We ran r²SCAN+U on Sm2CoPdO6 in P21/c, no. 14 and found that its average atomic basin volume of samarium from Bader analysis is 14.6 Å³, its average atomic basin volume of cobalt from Bader analysis is 8.4 Å³, its average atomic basin volume of palladium from Bader analysis is 10.8 Å³ and its average atomic basin volume of oxygen from Bader analysis is 11.7 Å³.
When SrCrSn2F8 in Pmmm, no. 47 is calculated with r²SCAN+U, the absolute value of the spin moment μS at the Cr site (SOC included) is 3.23 Bohr magnetons.